trigonal ordered In0.75Al0.25Sb (P3m1, No. 156), (11-20) surface plane, 9.1 Å film / DFT (PBEsol) / electron affinity: 3.85 eV
monoclinic Al3B5N5P3 (Cm, No. 8), 2D slab, 1 layer / rVV10 (remark: doubtful) / electron affinity: 3.96 eV